{"compound": "ordered MgMo0.5W0.5Se4", "space_group": "C2", "method": "SCAN+rVV10", "remark": "doubtful: the cell and its end members may not have kept one structure", "mixing enthalpy with respect to C2/c MgWSe4 and C2/c MgMoSe4 [meV atom⁻¹]": -0.048}